First-principles data

## ErPt2 on AlGaN2(0001)
DFT-r2SCAN results
interface energy per unit area: 1.16 J/m2